Simulation summary

Within r2SCAN-D4//PBE0-D3(BJ), the gas-phase reaction WH6 → WH5 + H (remark: not checked against measurements) is found to have a bond dissociation enthalpy at 298 K of 268.1 kJ mol⁻¹.
the gas-phase reaction ZrPh(NMe2)3 → Zr(NMe2)3 + Ph was studied in ωB97M(2)//PBE0-D3(BJ) (remark: not checked against measurements), where its bond dissociation enthalpy at 298 K equals 363.0 kJ mol⁻¹.
the gas-phase reaction MoO2(NEt2)2 → MoO2(NEt2) + NEt2 was studied in ωB97M(2)//PBE0-D3(BJ) (remark: not checked against measurements), where its bond dissociation enthalpy at 298 K equals 333.1 kJ mol⁻¹.
Within ωB97M(2)//PBE0-D3(BJ), the gas-phase reaction HfI3 → HfI2 + I (remark: not checked against measurements) is found to have a bond dissociation enthalpy at 298 K of 356.4 kJ mol⁻¹.
Within ωB97M-V//PBE0-D3(BJ), the gas-phase reaction In(nacnac)3 → In(nacnac)2 + nacnac (nacnac: N,N'-dimethyl-2,4-pentanediiminato) (remark: not checked against measurements) is found to have a bond dissociation enthalpy at 298 K of 352.9 kJ mol⁻¹, a ΔG_r at 298 K and 1 bar of 276 kJ mol⁻¹, a ΔG_r at 500 K and 1 bar of 224 kJ mol⁻¹ and a ΔG_r at 700 K and 1 bar of 173 kJ mol⁻¹.
Within CCSD(T)//PBE0-D3(BJ), the gas-phase reaction MgCp2(NMe3) → MgCp2 + NMe3 (remark: not checked against measurements) is found to have a bond dissociation enthalpy at 298 K of 22.2 kJ mol⁻¹.
the gas-phase reaction NiCl2 → NiCl + Cl was studied in ωB97M(2)//PBE0-D3(BJ), where its bond dissociation enthalpy at 298 K equals 349.2 kJ mol⁻¹.
Within ωB97M-V//PBE0-D3(BJ), the gas-phase reaction GeHI3 → GeHI2 + I is found to have a bond dissociation enthalpy at 298 K of 229.7 kJ mol⁻¹, a ΔG_r at 298 K and 1 bar of 186 kJ mol⁻¹, a ΔG_r at 500 K and 1 bar of 155 kJ mol⁻¹ and a ΔG_r at 700 K and 1 bar of 124 kJ mol⁻¹.